Relaxed structures from a DFT study of amorphous Ru50Zr50; melt-quenched

They can include metastable forms, forms that only their symmetry keeps from distorting, and reference structures, such as a clean host or a free molecule. Many lattices were held, and may come from another functional. Learned potentials proposed many of the starting structures, and made any amorphous part.

A cell of the glass (70 Ru and 70 Zr atoms), relaxed in PBEsol with its volume free:
140
Lattice="13.5413 0 0 0 13.5413 0 0 0 13.5413" pbc="T T T"
Zr 6.514 0.306 0.096
Zr 6.01 4.058 0.074
Ru 3.785 6.015 0.136
Zr 12.639 5.836 0.252
Zr 9.879 0.712 0.408
Ru 11.024 3.439 0.447
Ru 4.521 11.394 0.383
Ru 1.369 1.671 0.516
Zr 3.364 0.09 0.645
Zr 1.917 7.959 0.709
Ru 11.617 12.131 0.712
Zr 8.265 8.413 0.789
Ru 8.085 2.556 1.015
Ru 6.434 6.457 1.15
Ru 1.424 5.445 1.381
Zr 5.211 8.768 1.428
Ru 12.286 0.972 1.534
Zr 9.11 5.135 1.465
Zr 13.307 10.379 1.591
Zr 3.114 3.36 1.669
Ru 6.905 10.999 1.814
Ru 5.409 1.679 1.92
Zr 9.646 11.095 1.992
Zr 13.392 3.355 2.123
Zr 2.869 10.782 2.113
Zr 11.278 8.02 2.246
Ru 7.913 0.092 2.423
Ru 5.279 4.515 2.679
Ru 11.507 5.34 2.774
Zr 0.884 13.537 2.762
Zr 10.316 2.527 2.913
Zr 3.708 6.524 2.914
Zr 5.233 12.689 2.894
Ru 10.404 13.292 3.152
Ru 8.149 9.159 3.282
Zr 7.248 2.998 3.44
Zr 6.993 6.583 3.636
Zr 0.422 6.658 3.551
Ru 2.537 8.641 3.706
Ru 12.508 11.974 3.689
Ru 9.487 7.008 3.933
Ru 2.504 4.56 4.016
Ru 12.901 9.13 4.052
Ru 12.436 1.329 4.202
Zr 4.086 1.853 4.229
Zr 5.212 9.427 4.409
Ru 2.805 13.044 4.402
Ru 9.393 4.346 4.494
Zr 7.75 11.785 4.473
Zr 10.561 10.166 4.594
Ru 6.286 0.704 4.81
Ru 8.935 1.225 4.814
Zr 1.607 10.735 4.784
Zr 1.247 2.523 4.902
Zr 12.079 4.015 5.056
Zr 5.16 4.653 5.294
Zr 11.389 7.055 5.507
Ru 0.632 5.421 5.839
Ru 5.787 7.192 5.944
Zr 10.776 13.084 5.889
Zr 0.345 13.349 5.894
Ru 7.287 3.114 6.05
Zr 2.909 6.893 6.095
Zr 8.215 8.547 6.089
Ru 0.749 8.544 6.218
Ru 12.919 10.867 6.23
Zr 4.656 12.452 6.198
Ru 3.51 9.481 6.378
Ru 3.035 3.928 6.613
Zr 8.296 5.608 6.552
Ru 6.341 10.441 6.586
Ru 8.922 11.072 6.666
Ru 2.674 1.129 6.752
Zr 9.815 2.823 6.943
Zr 7.784 0.114 6.965
Ru 12.284 1.783 7.052
Zr 5.123 2.113 7.283
Ru 11.408 4.898 7.442
Zr 11.052 9.462 7.501
Zr 0.511 3.766 7.71
Zr 1.749 11.395 7.858
Zr 13.357 6.853 8.048
Zr 5.436 8.455 8.183
Ru 7.149 3.76 8.45
Zr 4.941 5.275 8.365
Ru 10.211 7.202 8.376
Ru 4.167 10.935 8.525
Zr 12.442 12.041 8.643
Zr 0.835 1.024 8.74
Ru 2.347 5.637 8.656
Ru 8.361 9.318 8.733
Ru 7.366 6.755 8.806
Zr 2.348 8.489 8.798
Ru 13.423 9.403 8.782
Ru 9.58 11.807 8.923
Zr 10.467 0.577 8.963
Ru 3.058 2.88 9.016
Zr 3.892 0.021 9.114
Ru 6.607 0.753 9.061
Zr 6.606 11.482 9.18
Ru 8.731 2.294 9.65
Zr 11.751 2.974 9.62
Zr 9.329 5.067 9.592
Ru 12.305 5.361 10.092
Ru 10.867 9.863 10.065
Ru 0.981 3.628 10.334
Ru 3.928 7.427 10.43
Ru 1.802 12.527 10.352
Ru 6.196 9.136 10.542
Ru 12.998 0.295 10.747
Zr 5.59 2.35 10.689
Ru 6.587 4.864 10.772
Zr 12.098 7.731 10.863
Zr 8.813 7.928 10.958
Ru 8.612 10.661 11.043
Zr 3.64 10.777 11.099
Zr 8.145 13.443 11.084
Zr 3.839 4.687 11.179
Zr 0.026 10.608 11.241
Zr 1.231 6.185 11.331
Zr 2.363 1.512 11.414
Ru 1.721 8.626 11.431
Zr 11.002 12.446 11.53
Ru 5.006 13.25 11.477
Ru 10.684 1.59 11.607
Ru 10.671 5.046 11.972
Zr 8.647 3.217 12.122
Zr 5.876 7.044 12.146
Zr 13 2.707 12.467
Zr 6.514 10.737 12.534
Ru 8.295 5.935 12.605
Ru 1.92 4.056 12.824
Ru 4.052 8.933 12.758
Zr 10.763 9.83 12.834
Ru 4.184 2.349 12.963
Zr 0.28 13.009 13.142
Ru 13.093 8.536 13.223
Ru 10.457 7.313 13.28
Ru 1.787 10.663 13.284
Ru 8.652 11.999 13.409

A cell of the glass (70 Ru and 70 Zr atoms), relaxed in PBEsol with its volume free:
140
Lattice="13.5225 0 0 0 13.5225 0 0 0 13.5225" pbc="T T T"
Ru 10.331 12.829 0.032
Ru 13.165 0.005 0.249
Zr 5.012 0.895 0.209
Zr 8.122 7.791 0.196
Zr 11.335 7.956 0.207
Ru 5.195 11.867 0.455
Zr 7.977 11.493 0.845
Ru 6.903 2.789 0.891
Ru 0.976 4.261 0.947
Zr 4.689 4.004 1.12
Ru 3.114 10.159 1.074
Zr 9.014 1.262 1.298
Zr 2.918 6.882 1.272
Ru 13.497 7.005 1.297
Zr 0.957 11.71 1.371
Zr 1.685 1.368 1.541
Ru 5.501 6.92 1.482
Ru 9.894 6.226 1.564
Ru 11.529 1.619 1.722
Zr 7.448 5.244 1.919
Ru 12.601 9.833 1.857
Zr 11.957 4.346 2.138
Ru 9.895 9.579 2.094
Ru 6.799 0.188 2.216
Ru 6.747 9.358 2.21
Ru 3.356 12.827 2.164
Zr 11.097 12.145 2.43
Ru 4.363 1.665 2.781
Ru 9.33 3.415 2.752
Ru 2.735 3.674 2.815
Zr 1.125 8.976 3.084
Zr 4.269 9.002 3.091
Ru 13.332 0.525 3.197
Zr 1.033 5.822 3.287
Zr 11.73 7.463 3.383
Zr 5.517 11.909 3.406
Zr 8.629 7.859 3.463
Ru 8.296 11.063 3.472
Zr 6.825 2.597 3.637
Zr 4.425 5.563 3.768
Ru 2.78 11.071 3.974
Zr 11.186 2.101 4.338
Zr 0.777 2.797 4.258
Ru 6.082 7.461 4.284
Zr 8.585 13.481 4.251
Zr 0.318 11.832 4.375
Ru 7.311 5.16 4.502
Zr 9.945 5.12 4.634
Ru 12.339 9.737 4.638
Zr 2.835 0.18 4.732
Ru 12.612 4.926 4.665
Ru 2.716 7.517 4.71
Ru 11.348 12.632 4.997
Ru 5.728 0.655 5.103
Zr 3.869 2.949 5.253
Zr 9.93 10.298 5.28
Zr 6.666 9.748 5.353
Ru 8.743 2.86 5.608
Ru 13.46 7.396 5.821
Ru 10.48 7.605 5.884
Ru 4.036 9.674 5.94
Zr 1.842 5.358 6.068
Zr 1.149 9.58 6.235
Ru 7.623 11.828 6.32
Zr 13.411 0.628 6.438
Ru 10.21 0.78 6.428
Zr 7.939 7.197 6.536
Zr 6.432 4.125 6.638
Zr 4.752 7.124 6.561
Ru 2.203 11.891 6.639
Ru 13.088 3.257 6.66
Zr 4.905 12.185 6.682
Ru 12.713 11.529 7.049
Zr 7.545 0.827 7.091
Ru 2.043 2.699 7.091
Ru 9.137 5.079 7.19
Zr 11.938 5.742 7.186
Ru 2.233 7.561 7.572
Zr 11.81 9.153 7.598
Ru 3.957 4.638 7.684
Zr 10.681 2.982 7.78
Zr 10.118 12.171 7.81
Zr 4.72 1.627 7.886
Ru 2.531 0.422 8.061
Zr 8.873 9.614 8.37
Ru 6.746 5.94 8.505
Zr 6.069 9.847 8.476
Ru 11.841 0.469 8.625
Ru 7.797 2.958 8.579
Zr 3.058 9.957 8.586
Ru 13.366 7.396 8.735
Ru 9.969 7.053 8.816
Ru 7.495 12.192 9.008
Zr 1.504 5.256 9.108
Zr 0.216 2.216 9.226
Zr 0.815 12.546 9.182
Ru 4.486 12.087 9.317
Zr 4.352 6.978 9.534
Zr 9.119 0.982 9.706
Ru 2.846 2.917 9.735
Zr 5.522 3.995 9.801
Ru 11.717 11.278 9.761
Ru 6.221 0.889 9.937
Zr 9.047 4.661 10.072
Zr 0.218 9.749 10.139
Ru 2.061 8.017 10.311
Zr 11.992 5.503 10.361
Ru 11.353 2.915 10.538
Zr 7.572 7.408 10.482
Ru 4.893 9.293 10.633
Zr 10.665 8.841 10.698
Zr 3.565 0.605 10.77
Ru 7.664 9.808 10.975
Ru 3.28 5.209 11.055
Zr 9.357 11.841 11.101
Zr 12.047 0.085 11.218
Ru 0.503 3.922 11.171
Zr 6.163 11.966 11.382
Ru 1.019 1.077 11.614
Ru 12.869 7.691 11.568
Zr 3.086 10.918 11.72
Zr 7.49 2.466 11.801
Ru 0.656 11.835 11.805
Ru 9.914 6.51 11.898
Ru 9.938 1.503 12.133
Ru 4.976 3.087 12.146
Zr 1.197 6.099 12.376
Zr 5.298 6.196 12.453
Ru 3.345 8.01 12.543
Zr 2.48 3.027 12.624
Ru 7.572 5.106 12.633
Ru 7.596 0.073 12.895
Ru 9.472 9.849 12.863
Zr 11.945 10.898 12.936
Ru 12.2 5.254 13.038
Zr 12.723 2.572 13.085
Ru 2.585 13.078 13.182
Zr 9.855 4.064 13.272
Zr 0.982 9.067 13.27
Zr 5.517 9.402 13.376

A cell of the glass (70 Ru and 70 Zr atoms), relaxed in PBEsol with its volume free:
140
Lattice="13.5418 0 0 0 13.5418 0 0 0 13.5418" pbc="T T T"
Zr 0.932 7.149 0.165
Zr 12.813 12.463 0.229
Ru 10.207 3.279 0.297
Zr 4.522 7.269 0.341
Ru 10.012 8.541 0.345
Zr 7.318 8.972 0.437
Ru 3.759 1.328 0.596
Ru 7.541 4.22 0.605
Zr 12.622 4.248 0.776
Zr 9.642 5.858 0.823
Ru 10.148 13.4 0.845
Zr 1.028 1.708 0.868
Zr 2.251 9.439 0.966
Ru 12.935 9.874 1.221
Ru 5.104 9.985 1.252
Zr 5.545 12.919 1.257
Ru 4.973 4.794 1.624
Ru 7.371 6.783 1.858
Zr 8.295 1.587 1.959
Ru 2.786 6.521 2.224
Zr 11.944 7.542 2.18
Zr 11.582 1.484 2.325
Ru 2.536 3.501 2.342
Ru 3.355 11.276 2.361
Zr 11.128 11.534 2.523
Zr 8.069 11.734 2.577
Zr 4.96 2.386 2.685
Ru 9.5 3.872 2.769
Ru 0.756 8.256 3.004
Zr 9.359 8.834 2.959
Ru 0.182 0.131 3.089
Zr 2.826 0.193 3.121
Zr 0.586 5.463 3.063
Ru 6.768 9.515 3.099
Zr 0.75 11.141 3.104
Zr 5.28 7.339 3.159
Zr 7.03 4.653 3.265
Ru 6.43 0.309 3.509
Ru 11.996 3.888 3.493
Ru 9.863 13.511 3.797
Zr 3.063 9.067 4.04
Ru 12.062 9.6 4.012
Zr 0.804 2.599 4.062
Zr 3.685 4.871 4.313
Zr 5.24 11.418 4.306
Zr 10.109 5.876 4.428
Ru 7.76 7.343 4.476
Zr 9.705 2.322 4.958
Ru 1.632 6.662 5.028
Ru 12.682 7.398 5.048
Ru 3.251 2.376 5.124
Ru 10.05 11.016 5.148
Ru 2.579 11.707 5.136
Ru 12.311 1.421 5.265
Zr 12.325 12.194 5.317
Ru 4.483 0.237 5.479
Ru 10.236 8.291 5.463
Ru 5.41 8.819 5.498
Ru 0.869 9.43 5.464
Zr 7.809 13.082 5.543
Ru 8.076 4.382 5.557
Zr 6.208 2.452 5.743
Zr 7.941 9.788 5.84
Zr 12.64 4.621 5.946
Zr 1.465 0.278 6.02
Zr 6.217 6.148 6.098
Zr 3.462 7.373 6.638
Ru 10.199 13.534 6.553
Ru 12.041 9.567 6.704
Ru 5.876 11.468 6.83
Ru 4.496 4.317 6.864
Ru 8.569 6.837 7.048
Zr 1.974 4.801 7.075
Ru 11.41 6.602 7.196
Zr 3.445 10.168 7.193
Ru 0.73 2.455 7.333
Ru 8.446 1.935 7.371
Zr 9.686 4.414 7.452
Zr 0.451 7.691 7.513
Ru 5.907 0.437 7.636
Ru 3.521 12.672 7.637
Zr 11.517 2.022 7.678
Zr 0.649 11.099 7.704
Zr 3.632 2.141 7.845
Ru 12.809 13.276 7.823
Zr 6.196 8.5 8.149
Ru 8.034 12.81 8.119
Zr 10.746 11.48 8.17
Zr 9.932 8.5 8.482
Zr 6.608 4.227 8.634
Ru 4.721 6.272 8.627
Ru 7.979 10.413 8.611
Ru 12.094 4.334 8.671
Zr 1.537 0.278 9.198
Ru 10 0.451 9.283
Ru 2.052 6.562 9.323
Ru 12.498 9.262 9.381
Zr 5.412 11.4 9.386
Ru 9.989 5.842 9.48
Ru 3.907 8.849 9.515
Ru 7.592 6.665 9.611
Ru 4.4 0.511 9.724
Zr 0.74 3.732 9.691
Zr 7.277 1.432 9.824
Ru 9.751 3.017 9.787
Zr 12.633 6.69 10.02
Zr 3.556 4.666 10.28
Zr 1.435 9.09 10.407
Zr 12.338 1.307 10.538
Zr 13.023 11.658 10.526
Ru 2.772 11.792 10.491
Ru 5.375 2.902 10.604
Ru 10.106 10.044 10.732
Zr 8.452 12.28 10.675
Zr 7.49 9.323 10.937
Zr 5.479 6.973 10.992
Zr 8.05 4.47 11.43
Zr 11.4 4.189 11.529
Zr 9.849 7.325 11.465
Zr 2.962 1.785 11.638
Ru 0.874 5.553 11.697
Ru 10.999 12.823 11.689
Zr 5.262 13.171 11.824
Ru 0.828 0.097 11.93
Ru 2.99 7.21 11.853
Zr 4.152 9.993 11.993
Zr 9.507 1.522 12.102
Ru 0.634 2.981 12.138
Zr 12.265 9.206 12.358
Ru 5.372 4.846 12.495
Ru 1.045 10.696 12.503
Ru 7.559 6.698 12.703
Ru 6.551 11.134 12.717
Ru 12.058 6.571 12.879
Ru 12.144 1.524 13.143
Zr 6.163 2.303 13.131
Zr 9.664 11.079 13.198
Ru 7.706 13.496 13.169
Zr 2.751 4.551 13.49
Zr 2.592 12.513 13.505
